DFT results

Formula; Symmetry; Case; Functional; Remark; S-Ga bond distance at the defect site [Å]
InGaZnO₄; #10; S atom occupying an O lattice site (S_O), Ga and Zn arranged in rows, Cs-symmetric defect in the 0 charge state; RPBE at r2SCAN's lattice; the structure may be metastable in r2SCAN; 2.221